Crystal	Symmetry	Functional	Elastic tensor component C13 [GPa]	Elastic tensor component C33 [GPa]	Elastic tensor component C44 [GPa]	Polycrystalline Poisson's ratio ν (Hill average)	Isotropic aggregate V_P [km/s]	Aggregate shear-wave velocity V_S [km/s]
trigonal Ti₂Si₃C₅	P3m1	PBEsol	108.0	358.5	45.07	0.312	9.337	4.878
rhombohedral YZnAsO	R3̄m	PBEsol	54.70	182.1	47.29	0.272	5.333	2.983